Crystal; Symmetry; Case; lab value; Method; Result
ScCdInO4; R3m; -; -; DFT (PBE); "unit cell dimension a 3.495 Å; length of lattice vector c 28.26 Å; volumetric mass density 5.600 g cm⁻³; mean nearest-neighbor separation 2.137 Å; shortest interatomic distance 2.019 Å"
A-type O₃Sc₂; -; N at the O position (6-fold site), 11.1% N; -; DFT (r2SCAN); "M_tot per cell 1 Bohr magnetons; maximum site-projected spin moment 0.530 Bohr magnetons"
3C-SiC; F-43m; -; formation enthalpy = -65.3 kJ/mol (cubic, beta, 298.15 K); DFT (PBE); enthalpy of formation -0.27 eV atom⁻¹
(111) Cl₆Rb₂Sb surface; Fm-3m; 17.5 Å film; -; r²SCAN+rVV10; surface energy 0.16 J/m2